We ran MACE-MPA-0 (machine-learned potential) on Al5N2As3 (No. 44) (remark: doubtful: it relaxed to a cell whose proportions differ from the given one's by over 8%; without LO-TO splitting) and found that its highest zone-center phonon is 589 cm⁻¹.
We ran PBEsol on AlInO2 (I4mm) (+2% uniaxial strain along [110]) and found that its volume is 15.2 Å³ per atom.
We ran r2SCAN+D4 on C2SbO3 (No. 12) and found that its electron effective mass is 1.57 electron masses.
When Sc4SiSe3 (I4/mmm) (-1% uniaxial strain along [100]) is calculated with r2SCAN, the lowest optical phonon at the zone centre (negative if imaginary) is 100.8 cm⁻¹.
When ScNiRh2B2 (Cccm) is calculated with PET-OMat-S (machine-learned potential) (remark: doubtful: the cell and its end members may not have kept one structure), the energy of mixing from ScRh3B2 and ScNi3B2 in the P6/mmm structure is 24.05 meV/atom.
We ran PBEsol on HfPtSi (F-43m) and found that its formation energy is -1.05 eV per atom.
We ran r2SCAN on ZrSnTe (No. 129) and found that its formation energy is -0.79 eV per atom.
When Sr2AgAuAsPO8 (No. 38) is calculated with HSE06, the longitudinal speed of sound in a polycrystal is 4.753 km/s, the transverse speed of sound in a polycrystal is 2.307 km/s and the elastic Debye temperature is 314.6 K.